Simulation summary

formula & case & functional & remark & result \\
\hline
Si(100)-(2×1), with one H on each dimer atom & etch step H2O2(g) → H2O (near the surface, with no covalent bond to it) + O (on the site's neighbour Si and a further Si), with the surface's Si-Si parted (the first reaction of H2O2 near the C-Si back bond of (*Si)2(*SiH)CH; C in place of the reacting Si atom), 1.18 nm² cell & transition-state theory on HSE06-D3(BJ)//r²SCAN+rVV10 & r2SCAN+rVV10 missed its lab check on barriers; another bond may react more easily & log10 of the forward rate per vacant site (s⁻¹) from the gas at a reactant partial pressure of 1 Torr and 25 °C -6.5; log10 of the forward rate per vacant site (s⁻¹) from the gas at a reactant partial pressure of 1 Torr and 250 °C -2.6; log10 of the forward rate per vacant site (s⁻¹) from the gas at a reactant partial pressure of 1 Torr and 600 °C -0.3; log₁₀ of the surface reaction rate constant k (s⁻¹) from the adsorbed state at 25 °C -1.7; log₁₀ of the surface reaction rate constant k (s⁻¹) from the adsorbed state at 250 °C 4.2; log₁₀ of the surface reaction rate constant k (s⁻¹) from the adsorbed state at 600 °C 7.4 \\
α-cristobalite SiO2(101) with 4.9 single silanols per nm² & reaction O-ZnMe* + NH3 → O-Zn(NH2)* + CH4 (co-reactant's ligand exchange; following O-H* + ZnMe2 → O-ZnMe* + CH4; the grafted Zn is bonded to one O of the surface), 1.63 nm² cell & transition-state theory on HSE06-D3(BJ)//r²SCAN+rVV10 with a CCSD(T) cluster correction & r2SCAN+rVV10 missed its lab check on barriers & log10 of the gas-surface reaction rate per available site (s⁻¹) at a reactant partial pressure of 1 Torr and 200 °C 0.1; log10 of the gas-surface reaction rate per available site (s⁻¹) at a reactant partial pressure of 1 Torr and 300 °C 0.4; log10 of the gas-surface reaction rate per available site (s⁻¹) at a reactant partial pressure of 1 Torr and 400 °C 0.6; log10 k for the surface reaction of the adsorbed reactant (k in s⁻¹, 100 °C) -1.8; log10 k for the surface reaction of the adsorbed reactant (k in s⁻¹, 200 °C) 1.1; log10 k for the surface reaction of the adsorbed reactant (k in s⁻¹, 300 °C) 3.0 \\
Si₃N₄(0001) (beta phase) with surface concentrations of 6.0 × 10¹⁴ F/cm² and 6.0 × 10¹⁴ NH/cm² & ligand transfer F* + AlCl(CH3)2 → CH3* + AlFCl(CH3), which hands CH3 to a top Si atom (originally bonded to 3 N and 1 F), periodic surface cell, 1.50 nm² in area & transition-state theory on RPBE//r²SCAN+rVV10 & r2SCAN+rVV10 missed its lab check on barriers; a higher saddle may lie on the way & base-10 logarithm of the forward rate per unoccupied site in s⁻¹, from the gas at 1 Torr, 150 °C -27.5; base-10 logarithm of the forward rate per unoccupied site in s⁻¹, from the gas at 1 Torr, 250 °C -22.5; base-10 logarithm of the forward rate per unoccupied site in s⁻¹, from the gas at 1 Torr, 350 °C -19.0 \\
H-terminated Ge(110) except at the reaction site & reaction GeH3SiH3(g) → GeH3* + SiH3* (dissociative adsorption) at two bonded surface atoms (bare Ge and bare Ge), slab model with a 1.36 nm² lateral cell & transition-state theory on HSE06-D3(BJ)//r²SCAN+rVV10 with a ωB97M-V cluster correction & r2SCAN+rVV10 missed its lab check on barriers; a lower path may exist & log10 of the rate in s⁻¹ per unoccupied site for gas-phase reactant at 1 Torr crossing the barrier at 300 °C -0.6; log10 of the rate in s⁻¹ per unoccupied site for gas-phase reactant at 1 Torr crossing the barrier at 400 °C -0.3; log10 of the rate in s⁻¹ per unoccupied site for gas-phase reactant at 1 Torr crossing the barrier at 500 °C -0.1; log10 k (s⁻¹) for barrier crossing from the adsorbed state, 300 °C 6.1; log10 k (s⁻¹) for barrier crossing from the adsorbed state, 400 °C 6.9; log10 k (s⁻¹) for barrier crossing from the adsorbed state, 500 °C 7.6 \\
hydroxyl-covered α-Al₂O₃(0001) surface bearing 15.3 bridging OH groups nm⁻² & reaction (O)2AlEt* + H2O → (O)2Al(OH)* + C2H6 (co-reactant's ligand exchange; following O-H* + AlEt3 → O-AlEt2* + C2H6 and then O-H* + O-AlEt2* → (O)2AlEt* + C2H6; the grafted Al is bonded to two O and one OH of the surface), slab model with a 1.37 nm² lateral cell & transition-state theory on ωB97M-V//r²SCAN+rVV10 & r2SCAN+rVV10 missed its lab check on barriers & log10 of the rate in s⁻¹ per unoccupied site for gas-phase reactant at 1 Torr crossing the barrier at 100 °C -5.0; log10 of the rate in s⁻¹ per unoccupied site for gas-phase reactant at 1 Torr crossing the barrier at 200 °C -3.3; log10 of the rate in s⁻¹ per unoccupied site for gas-phase reactant at 1 Torr crossing the barrier at 300 °C -2.2; log10 of the rate in s⁻¹ per unoccupied site for gas-phase reactant at 1 Torr crossing the barrier at 400 °C -1.5; log10 k (s⁻¹) for barrier crossing from the adsorbed state, 100 °C -2.0; log10 k (s⁻¹) for barrier crossing from the adsorbed state, 200 °C 1.2 \\
F-terminated diamond(111) with a single F on every uppermost C atom & etch step (*C)3CF + HF(g) → (*C)2CF2 + *CH (HF breaking the C-C back bond), simulation box with 0.88 nm² in-plane area & transition-state theory on HSE06-D3(BJ)//r²SCAN+rVV10 with a ωB97M-V cluster correction & r2SCAN+rVV10 missed its lab check on barriers & log10 of the forward rate per vacant site (s⁻¹) from the gas at a reactant partial pressure of 1 Torr and 25 °C -174.0; log10 of the forward rate per vacant site (s⁻¹) from the gas at a reactant partial pressure of 1 Torr and 250 °C -98.3; log10 of the forward rate per vacant site (s⁻¹) from the gas at a reactant partial pressure of 1 Torr and 600 °C -58.0 \\
bare InP(110) & etch step *InF + HF(g) → *InF-F + H (on 1 P), where F is shared with In (HF splitting its H-F bond; once the site has reacted with 1 HF), 1.47 nm² cell & transition-state theory on ωB97M-V//r²SCAN+rVV10 & not checked against measurements; a barrierless path may exist; a higher saddle may lie on the way; a lower path may exist & base-10 logarithm of the forward rate per unoccupied site in s⁻¹, from the gas at 1 Torr, 600 °C 4.8; log10 k (k in s⁻¹) at 25 °C, starting from the adsorbed state 0.6; log10 k (k in s⁻¹) at 250 °C, starting from the adsorbed state 6.2; log10 k (k in s⁻¹) at 600 °C, starting from the adsorbed state 9.2 \\